At the r2SCAN level, Li$_{2}$UO$_{4}$ (lithium uranium oxide) (Pbam) shows a ρ$_{calc}$ of 6.43 g/cm3, a formation energy with respect to competing phases of 20 meV/atom and a cohesive energy of 5.75 eV per atom. At the r2SCAN+rVV10 level, NbOBr$_{2}$ (Cm) shows a ρ$_{calc}$ of 4.93 g/cm3 and a cohesive energy of 4.92 eV per atom. According to PBEsol, from the optical spectrum, intermetallic PdIn (Pm-3m) (wavelength: 800, thickness: 10) has an ω$_{p}$,intra of 7.79 eV. At the r2SCAN+rVV10 level, Zr$_{4}$P$_{3}$Te$_{2}$ (R-3m) shows a ρ$_{calc}$ of 5.92 g/cm3, a formation energy with respect to competing phases of 20 meV/atom, a cohesive energy of 5.79 eV per atom and a total DOS at the Fermi energy of 0.41 per eV per atom.